amorphous SiO2 with 4.1 OH per nm², reaction [C7H17NO2Si]H* + MoCl5 → [C7H17NO2Si]MoCl4* + HCl at a full inhibitor layer of (3-aminopropyl)triethoxysilane (bound by APTES + H* → SiC7H18NO2* + C2H6O; 1.4 per nm²), less one molecule per cell,, 1.45 nm² cell
functional: r2SCAN+rVV10
remark: an unconfirmed saddle; one patch of a glass that a learned potential made; the slab has a lower form
H–Cl distance between the reacting atoms in the transition state: 1.41 angstrom
Mo–N distance between the reacting atoms in the transition state: 2.00 angstrom
N–H distance between the reacting atoms in the transition state: 1.54 angstrom
Mo–Cl distance between the reacting atoms in the transition state: 2.78 angstrom

the reaction CH3C(CH2)(CH3)N* → CH3C(CH2)CH3* + N* on Si-terminated Mo5Si3(110)
functional: harmonic transition-state theory on rev-vdW-DF2
remark: this method missed its lab check on barriers
log10 k$_{f}$(200 °C) in s⁻¹: 3.7
log10 k$_{f}$(300 °C) in s⁻¹: 5.5
log10 k$_{f}$(400 °C) in s⁻¹: 6.8
log10 of the reverse rate constant in s⁻¹ at 300 °C, per site at unit coverages: 2.6